HSE06 predicts that the Pt<sub>Al</sub> defect in luzonite Ga<sub>3</sub>AlAs<sub>4</sub> (alloy with ordered site occupancies) has a Pt–As nearest-neighbour bond length for charge +1 of 2.40 Å, a Δr(Pt) from the lattice site, q = +1 of 0.23 Å, a Pt–As nearest-neighbour bond length for charge 0 of 2.40 Å, a Δr(Pt) from the lattice site, q = 0 of 0.21 Å, a Pt–As nearest-neighbour bond length for charge -1 of 2.42 Å and a Δr(Pt) from the lattice site, q = -1 of 0.00 Å.